DFT results

EAM (force field) gives PtFeCoNi5 (Immm) a Voigt–Reuss–Hill shear modulus of 70.08 GPa, a modulus of elasticity (Hill average) of 187.4 GPa, a maximum phonon frequency at Γ (simulation cell) of 314.4 cm-1 and an energy relative to the composition-weighted average of PtFeNi6 and PtFeCo6 in their Fm-3m forms of 0.724 meV/atom.

PBEsol gives the (100) facet of GaAl2P3 (Imm2) (5.8 Å thick film) a specific surface energy of 1.0 J/m².

SevenNet-l3i5 (machine-learned potential) predicts that TiMoP2 (Imm2) has an average volume per atom of 15 Å³ per atom.

LDA gives a neutral Se-on-Mo antisite in WMoS3Se (P3m1) (24-atom cell) a calculated largest gap near EF of 0.372 eV and a calculated HOMO-LUMO energy gap ΔEHL of 0.000 eV.